First-principles data

Within r2SCAN-L, tetragonal Au2BaGaSi (space group P4/nmm, tetragonal) is found to have a calculated band gap Eg of 0.00 eV.
A sheet of monoclinic Pt2S6Zr (space group C2/m, monoclinic) (number of layers: 1) was studied in r2SCAN+D3(BJ)+SOC (remark: doubtful: it includes the strain energy of another functional's geometry), where its formation energy equals -0.83 eV per atom.